We ran r²SCAN+rVV10 on the etch step (*O)SiF3 + HCl(g) → *OH + SiClF3(g) (HCl breaking the last Si-O back bond; once the site has reacted with 2 HF) on non-crystalline SiO2 with free OH at an areal density of 1.4 nm⁻² (reaction site: Si, initial bonds to F: 1.56, 1.57 and 1.58 Å, to O: 1.59 Å, bond broken: 1.59 Å, cell area: 1.45 nm²) (remark: one patch of a glass that a learned potential made; one site of one small amorphous model; the surface is metastable, as it has a lower form) and found that its length of the new oxygen–hydrogen bond in the reaction product is 0.97 Å.
We ran GGA-PBEsol on ZrO2 (space group P4_2/nmc) (tetragonal structure, [110] uniaxial tensile stress, remaining stresses relaxed to zero) (remark: the same calculation in r2SCAN missed its lab check; in r2SCAN an instability sets in before the peak) and found that its theoretical tensile strength, taken at the first true-stress peak is 94.2 GPa.
We ran rev-vdW-DF2 on the transition state for P diffusion into Si-terminated TaSi2(10-12) (P at 1.0 at./nm², between its strongest binding sites on the surface and within 2.15 Å below it) (remark: rough, as the saddle is mainly a motion of other atoms) and found that its lower frequency of the two P modes orthogonal to the reaction coordinate in a rigid host is 266 1/cm and its wavenumber ν̃ of the higher of two localised P modes across the path in a static lattice is 450 1/cm.
When an O atom (bonded to 1 Ga and 2 Zn; 2.69 Å from the defect) at an O vacancy holding one H (charge -1; as H on metal; the missing O was bonded to 1 In, 1 Ga and 2 Zn; nearest metals In at 1.6 Å, Ga at 1.6 Å, Zn at 2.5 Å, Ga at 2.9 Å and Zn at 2.9 Å) in amorphous InGaZnO_x (In/Ga/Zn molar ratio 1/1/2) is calculated with LAK on r²SCAN geometries (remark: such values missed their lab check; a learned potential made the glass; metals trap two of the electrons, and in HSE06 such forms are almost never as stable as charge +1), the ¹⁷O quadrupolar coupling constant C_Q is -3.10 MHz.
We ran PBEsol with a finer k-mesh on r²SCAN+rVV10 geometries on a short-circuited metal-insulator-metal stack (metal: Pt(111), insulator: wurtzite Al0.67Sc0.33N(0001)) (8 cation planes thick, ordered alloy with zigzag chains of the rarer cation, fcc Pt strained to fit the film, single domain, with 1/3 F added for each outermost cation at its top interface, polarized away from the top interface) (remark: the same calculation in HSE06 missed its lab check; an interface reacted) and found that its electron SBH at the interface on the tail side of the polarization vector is 1.74 eV, its n-type SBH (polarization into the interface) is 1.85 eV, its φBp at the interface where P points from the electrode into the film is 1.12 eV and its hole injection barrier at the electrode to which the polarization points is 1.01 eV.
We ran HSE on an N vacancy near the interface of a Si3N4 layer on the polar faces of Al0.25Ga0.75N (d = 5.9 Å from interface 2 into Al0.25Ga0.75N, (000-1) N-face of Al0.25Ga0.75N abutting Si3N4, NN: 2 Al + 2 Ga) (remark: one site in one model) and found that its spin-only total magnetic moment of the supercell, charge state +1 is 0.00 μ_B and its minimum Ga–Ga distance across the vacancy (q = +1) is 3.04 Å.
We ran rev-vdW-DF2 on the reaction cyclo[CH2CH2CH2CH2CH2CH2]* → cyclo[CH2CH2CH2CH2CH2CH]* + H* on Si-terminated C49-TiSi2(021) (axes a < c < b) (remark: this method missed its lab check) and found that its activation barrier relative to the adsorbed reactant is 1.40 eV and its transition-state energy relative to the gas-phase reactant is 1.00 eV.
We ran optB86b-vdW on r²SCAN geometries on Ir_{Mo} in Mo (space group Im-3m) (remark: not checked against measurements) and found that its solution energy of Ir relative to bulk Ir is 0.28 eV.
When the reaction In-O + H2 → In-H + H-O of one molecule with one In-O bond in InGaZnO4 in the amorphous state (at one 2.09 Å bond picked for a low transition state, with the attacked In bonded to 5 O, and the leaving O to 1 Zn and 2 In at angles of 93° and 132° to the bond, with the molecule beside it, before it reacts) is calculated with r²SCAN+rVV10 (remark: a learned potential made the glass; other bonds change too), the r(In_attacked–O_leaving) is 3.64 Å, the internuclear distance r between the target indium and the molecule's hydrogen atom that attacks it is 2.49 Å, the r(attacking H···transferred H) is 0.76 Å and the distance between the leaving O and the transferred H is 2.29 Å.
When an H atom (neighbours In at 1.71 Å (which has 4 O), In at 2.33 Å (4 O); nearest O at 2.33 and 2.59 Å) at an O vacancy holding one H (charge -1; as H on metal; the missing O was bonded to 2 In and 1 Ga; nearest metals In at 1.6 Å, Ga at 1.8 Å, In at 2.5 Å, Ga at 3.1 Å and Ga at 3.3 Å) in amorphous In-Ga oxide (In:Ga = 1:2) is calculated with HSE06 on r²SCAN geometries (remark: such values missed their lab check, which had only other elements; a learned potential made the glass; metals trap two of the electrons, and in HSE06 such forms are almost never as stable as charge +1), the C_Q(²H) is 0.069 MHz and the EFG asymmetry parameter η is 0.13.
We ran rev-vdW-DF2 on atomic F on a single ZrS2 sheet (1T polytype, isolated adatom) (remark: not checked against measurements) and found that its energy change on adsorbing an isolated atom on the surface (negative if bound) is -2.996 eV.
We ran r²SCAN+rVV10 with HSE06 band edges on Mo_{i} in AlGaSb2 (space group P-4m2) (alloy with an ordered atomic arrangement) (remark: a lower state may be missing; a charge may not be stable) and found that its highest thermodynamically stable charge state is 2 e.
We ran HSE on Na_{Zn}-Na_{Zn} in B4 ZnO (charge -1, spin 1/2, about Cs symmetry, nucleus: Zn with 4 O at 1.94 to 1.98 Å, 1.98 Å from the atom with the most spin, mean of 2 alike) (remark: the isotropic part lacks core polarization) and found that its principal component of A(⁶⁷Zn) with the smallest absolute value is -15.1 MHz, its ⁶⁷Zn principal hyperfine coupling constant (intermediate in magnitude) is -15.3 MHz and its ⁶⁷Zn HFC tensor eigenvalue of greatest magnitude is -20.6 MHz.
We ran GGA-PBEsol on (Y, W)-codoped t-Hf0.5Zr0.5O2 (P42/nmc) with dopants on 6.25% and 3.12% of cation sites, respectively (σ = 0, single SQS configuration, Zr15Hf14Y2WO64) (remark: the same calculation in r2SCAN+rVV10 missed its lab check) and found that its total energy relative to the ferroelectric orthorhombic phase (Pca21) is 27.1 meV per formula unit.
When an extra Pt atom in amorphous Ni60Nb40 (relaxed from the largest voids, mean over sites) is calculated with r²SCAN (remark: a learned potential made the glass), the atoms-in-molecules (AIM) charge on Pt at the saddle of the easiest diffusion jump is -1.17 e, the Bader atomic volume of Pt at the saddle point of the lowest-barrier jump is 19.7 Å^3, the μ(Pt) at the saddle point, lowest-barrier hop is 0 μ_B and the nearest-neighbour distance of Pt at the saddle point of the lowest-barrier hop is 2.44 Å.
When Si on Al's site near the interface of Al2O3 on Si(001) (3.6 Å into the amorphous Al2O3 from interface 2, the lower (001) face of Si against Al2O3, at a site bonded to 4 O) is calculated with HSE (remark: one site in one model; shallow levels aren't counted; includes a wider rearrangement of the stack), the thermodynamically stable charge state across the entire band gap of Si is 1 e.
When the reaction SiCl2CH3* → SiClCH3* + Cl* on Co/Si-terminated CoSi2(110) is calculated with harmonic transition-state theory on optB88-vdW//rev-vdW-DF2 (remark: the same calculation in rev-vdW-DF2 missed its lab check on barriers), the log₁₀ of the forward rate constant kf (s⁻¹) at 200 °C is 9.9, the log₁₀ of the forward rate constant kf (s⁻¹) at 300 °C is 10.3, the log₁₀ of the forward rate constant kf (s⁻¹) at 400 °C is 10.6 and the lg(k_rev/s⁻¹) at 300 °C, site-normalised, unit coverages is 10.5.
When calcium diffusing by the vacancy mechanism in Al3Nb (space group I4/mmm) (substitutional on the Al site, paired with V_Al) is calculated with PBEsol on r²SCAN geometries (remark: not checked against measurements; activation energies built on it missed their lab check), the migration energy in the (001) plane is 1.40 eV, the upper bound on the 3D migration barrier is 2.04 eV and the highest transition-state energy among the impurity hops, referenced to the ground-state impurity–vacancy complex is 1.40 eV.
When Al_{As} in zinc-blende AlAs (space group F-43m) (total magnetic moment 2 μB for q = 0 and 1 μB for q = -1) is calculated with HSE, the mass-weighted lattice relaxation ΔQ between the 0 and -1 charge states is 2.85 amu^½ Å and the max. atomic displacement, 0/-1 is 0.20 Å.
When an ordered monolayer of the phosphonic acid C6H6F9O3P (R-PO(OH)2 → RPO3H* + H*, R = 1H,1H,2H,2H-perfluorohexyl, H* on a surface anion) on bare rutile TiO2(110) is calculated with BEEF-vdW on rev-vdW-DF2 geometries (remark: not checked against measurements; sensitive to the slab's thickness; a small difference, which magnifies errors; at one density or more, protons moved, so the layer isn't quite the equation's product), the ΔE_rxn per additional molecule for a coverage change from 2.61 to 3.49 nm⁻² (exothermic if negative) is -1.4 eV.
When the reaction Ir(MeCp)(cod)* → Ir(cyclo[CCH2CH2CHCHCH2CH2CH])(MeCp)* + H* on Ir(111) precovered with 3.7 N per nm² (1.61 nm² cell, cod: 1,5-cyclooctadiene) is calculated with RPBE//rev-vdW-DF2 (remark: any barrier to entering the layer is left out), the transition-state energy relative to the gas-phase reactant is 1.35 eV.
When the reaction Al(CH3CH(CH2)CH3)3Cl* → Al(CH3CH(CH2)CH3)2Cl* + CH3CH(CH2)CH3* on Al/Cu-terminated η2-CuAl(001) (axes b < c < a) is calculated with r²SCAN+rVV10//rev-vdW-DF2 (remark: the same calculation in rev-vdW-DF2 missed its lab check), the activation barrier relative to the adsorbed reactant is 0.82 eV.
When a bilayer of GaSe-type GaInS2 (S-Ga-In-S from the bottom) on GaSe sliding from AbbA BaaB to AbbA CbbC stacking (site order bottom to top, uppercase = anion, coherently strained layers) is calculated with r²SCAN+rVV10 (remark: not checked against measurements), the in-plane lattice parameter a is 3.731 Å, the equibiaxial strain in the GaSe layer is -0.54 %, the biaxial strain of the GaSe-type GaInS2 (S-Ga-In-S from the bottom) layer is 0.57 %, the magnitude of the electrostatic potential step across a lone GaSe-type GaInS2 layer on this lattice is 0.378 V, the change in electrostatic potential difference across the slab (vacuum above minus vacuum below) is 11.2 mV and the switchable 2D polarization (half the absolute change in out-of-plane dipole moment per unit area) is 0.049 pC/m.
We ran ωB97M-V/SMD//B3LYP-D4 with no outer waters on the [Au(CH3N5)(OH)2(H2O)]⁺ cation in water (square planar, singlet, ligand bound by 1 ring N, protonated at ring N; ligand, in any protonation state: 5-aminotetrazolate) and found that its IAO net charge q(Au) is 1.47 e, its intrinsic atomic orbital charge on the 5-aminotetrazolate ligand is 0.29 e, its mean q_IAO per OH ligand is -0.48 e, its aqua ligand charge (IAO) is 0.20 e and its partial charge on the most positive H atom from intrinsic atomic orbital analysis is 0.461 e.
When an Al atom (bonded to 9 Pt of the surface) of the adsorbed product of the step AlMe2* → AlMe* + Me* (earlier: AlMe3 monomer dissociates at its bond to Me) on adsorbate-free Pt(111) (adsorbed at a surface density of 0.94 × 10¹⁴ per cm²) is calculated with RPBE ΔSCF on r²SCAN+rVV10 geometries (remark: its lab check passed, but had no case like this; one Me had left the Al atom beforehand, which the equation doesn't show; the program warned about the relaxation's electronic state; its calibration, in a metal, may not carry over; the product may have lower forms), the EB(Al 2p3/2) (EF = 0, calibrated to one experimental line) is 72.80 eV.
We ran PBEsol ΔSCF on r²SCAN+rVV10 geometries on a Br atom (bonded to 2 La of the surface; accepting an H bond from O) of reacted HBr (split into Br (on La) and H (on O)) on bare hexagonal La2O3(0001) surface (adsorbed at a surface density of 0.83 × 10¹⁴ per cm²) (remark: its lab check passed, but had no case like this; other products may be lower; a little less sure, as it converged slowly) and found that its BE(Br 3d5/2) relative to E_vac of the surface prior to adsorption (single-line experimental calibration) is 72.94 eV.
We ran TASK on r²SCAN geometries on InP (F-43m) with As on 6.25% of the P sites (1.2×10²¹ cm⁻³) (periodic array of neutral dopants, at the undoped r2SCAN+rVV10 lattice, no spin-orbit coupling) (remark: not checked against measurements) and found that its VBM shift upon doping, with host-core alignment is 0.034 eV, its Bloch spectral weight of the VB edge is 99 %, its As character at the top of the valence band is 6.0 %, its change in CBM energy due to doping, with the host atom cores as reference is -0.006 eV, its unfolded weight at the conduction band edge Ec is 100 % and its As character of the CBM is 2.8 %.
We ran optB86b-vdW on a bilayer of GaSe-type Ga2SeTe (Te-Ga-Ga-Se from the bottom) on ZrSe2 midway between AbC AccA and AbC BaaB stacking (site order bottom to top, uppercase = anion, coherently strained layers) (remark: not checked against measurements; rough, as the gap is nearly or fully closed) and found that its ΔV (top vacuum − bottom vacuum) is 22.8 mV.
When GeH4 adsorbate on a clean GaN(10-10) substrate (1.01 intact molecules per nm²) is calculated with ωB97M-V//r²SCAN+rVV10 (remark: not checked against measurements; at best metastable, as a reacted form is lower in r2SCAN+rVV10), the energy of adsorption, negative when adsorption is favorable is -0.48 eV.
When an O atom (bonded to 2 Ga and 2 Zn at 1.86 to 2.11 Å) in amorphous GaZnO_x (Ga/Zn = 1/1) (pristine, quenched model 3) is calculated with HSE06 on r²SCAN geometries (remark: such values missed their lab check; a learned potential made the glass), the ¹⁷O quadrupolar coupling constant C_Q is 3.00 MHz.
When an O atom (bonded to 2 In and 1 Ga at 1.85 to 2.12 Å) in amorphous InGaO_x (In/Ga = 2/1) (pristine, quenched model 8) is calculated with HSE06 on r²SCAN geometries (remark: such values missed their lab check; a learned potential made the glass), the ¹⁷O quadrupolar coupling constant C_Q is 6.18 MHz.
We ran r²SCAN with a full core hole on an O atom (of a hydroxyl; neighbours Zn at 1.99 Å (which has 4 O), In at 2.15 Å (5 O), Zn at 2.32 Å (5 O); H at 0.987 Å; 0.99 Å from the defect) at interstitial H (charge +1; as a hydroxyl; nearest metals Zn at 2.3 Å, Zn at 2.4 Å, In at 2.7 Å, Zn at 2.9 Å and In at 2.9 Å) in amorphous InZnO_x (In/Zn = 2/1) (broadening width 1 eV, energies corrected to reproduce the experimental peak in ZnO) (remark: such values missed their lab check; a learned potential made the glass) and found that its onset energy of the oxygen K-edge NEXAFS spectrum at the 0.25 Mb level is 533.39 eV, its E_centroid (O K-edge XAS, 528–548 eV) is 539.38 eV, its energy position of peak 1 of 2 in the O K-edge X-ray absorption near-edge structure is 535.7 eV and its O K-edge XAS peak position (peak 2 of 2) is 539.4 eV.